Computed values

formula  symmetry  theory  result
Cu5TeS3  R3m  r²SCAN  mean atomic volume 18 Å³/atom
Si3As2H6 (100)  I2_13  r²SCAN  ionization potential 6.0 eV
RuPd7  P6_3/mmc  r²SCAN  max. atomic moment 2.46 μB; μ_0M 0.54 T; magnitude of the spin polarisation of the Fermi-level density of states 74 %; energy of the lowest non-ferromagnetic order relative to the ferromagnetic state 14.4 meV per magnetic atom
Be4BPS4  R3m  r²SCAN  magnetic moment 0.0 μ_B/atom
Rb2Ba3Si4Te4O24  R-3  r²SCAN+rVV10  area-averaged γ of the equilibrium crystal shape (ECS) 0.52 J m-2; largest {hkl} Wulff area fraction 67 %; Wulff shape flatness 3.96; crystal elongation from the Wulff construction 1; Wadell sphericity of the Wulff polyhedron 0.67; 5 nm particle formation energy -2.157 eV per atom
TlSi3As3  P6_3/m  HSE06  calculated band-gap energy 0.5 eV
ScTi3O8  P-1  r²SCAN+U  bulk modulus B 162 GPa
BaSrMg2Ta2N6  Amm2  r²SCAN  magnetic moment 0.0 μ_B/atom
Sr3LaAlNb4SiO14  P2_1  DD-RSH-CAM with spin-orbit coupling  calculated band-gap energy 2.8 eV
Fe4CoSb2Te2  Cm  r²SCAN  max. atomic moment 2.97 μB; μ_0M 0.86 T; magnitude of the spin polarisation of the Fermi-level density of states 74 %; energy of the lowest non-ferromagnetic order relative to the ferromagnetic state 16 meV per magnetic atom
RbCr3O5  P21/m  r²SCAN  max. atomic moment 2.39 μB; μ_0M 0.00 T; energy of the lowest non-ferromagnetic order relative to the ferromagnetic state -66 meV per magnetic atom
Na2Ba(O2)(SO4)  Cmc21  r²SCAN+rVV10  ΔE_f -2.0 eV per atom